Computed values

r²SCAN+rVV10 run on CHF3* on bixbyite In2O3(111) fluorinated with 3.4 bridging F per nm², intact molecule, surface coverage 0.56 nm^-2 finished: net Bader charge on the adsorbate = -0.01 e, vacuum level shift on adsorption = -0.12 eV
RPBE run on diffusion of the pair of substitutional Ag and a vacancy on Al sites along the coincidence interface of Al3Sc(111) with O-terminated α-quartz SiO2(0001), 3:4 surface unit cells, twist angle 30°, in-plane strain in SiO2 of 1.7% and 1.7% (remark: the same calculation in r2SCAN missed its lab check; an idealized interface; a lower structure may exist) finished: segregation energy from the same defect in bulk Al3Sc (negative if bound) = -1.81 eV